Task: estimate the PBEsol result for a neutral C vacancy defect (site 4 of 4) in orthorhombic Si$_{8}$C$_{7}$Ge [Amm2] (calculated in a cell of 32 atoms).
Answer: density of states within about 0.4 eV of the Fermi level 0.086 states/eV per atom

Task: estimate the r2SCAN+rVV10 result for a Pb atom occupying an In lattice site in tetragonal Ni$_{2}$AuIn$_{2}$ [P4/mbm] (site fraction 1/12).
Answer: density of states within about 0.4 eV of the Fermi level 0.461 states/eV per atom

Task: estimate the r2SCAN+rVV10 result for a neutral Ni vacancy defect (8-fold site) in hexagonal Ni$_{2}$Zn$_{3}$Sn$_{2}$ [P6$_{3}$/mmc] (calculated in a cell of 42 atoms).
Answer: density of states within about 0.4 eV of the Fermi level 0.289 states/eV per atom

Q: What does SCAN+rVV10 give for Ca2RhPt3Si4 [P-4m2]?
A: The density of states within about 0.4 eV of the Fermi level is 0.378 states/eV per atom.